First-principles data

With r2SCAN meta-GGA, we obtain for triclinic GdNa3F7 (P1) a formation energy of -3.16 eV/atom.
With r2SCAN+rVV10, we obtain for rhombohedral ZrP2Se6 (R3) a rms displacement along one axis at 298 K (Zr) of 0.110 Å, a rms displacement along one axis at 298 K (P) of 0.105 Å and a rms displacement along one axis at 298 K (Se) of 0.124 Å.